The (110) surface of GeSi64 (P-43m) (ending in 16 Si over 16 Si and 16 Si) was studied in r²SCAN, where its work function equals 5.04 eV. Within r2SCAN+rVV10, a rhombohedral Se8SrZr4(0001) slab (R-3m, #166) (outermost layer Sr, subsurface 4 Se) is found to have a work function of 1.69 eV. The (001) surface of Nd2Ni2Al (Immm) (ending in Nd over Ni2Al) was studied in r²SCAN, where its work function equals 2.24 eV. a monoclinic NiPt3Si4(10-1) slab (P21/m, #11) (outermost layer PtSi, subsurface Ni) was studied in r²SCAN, where its work function equals 5.13 eV. a tetragonal Ga3Ru(111) slab (P42/mnm, #136) (outermost layer Ga, subsurface 2 Ga) was studied in r²SCAN, where its work function equals 4.56 eV. Within r²SCAN, a tetragonal Ba2Cl2Cu3O4(101) slab (I4/mmm, #139) (outermost layer Cu, subsurface Ba) is found to have a work function of 2.67 eV. a monoclinic Ba2In3Sn(100) slab (Cm, #8) (outermost layer half a plane of Ba, subsurface In) was studied in r²SCAN, where its work function equals 2.94 eV. Within r²SCAN, a tetragonal AlFe3Si2(100) slab (P4/mmm, #123) (outermost layer half a plane of Fe, subsurface AlSi2) is found to have a work function of 4.02 eV.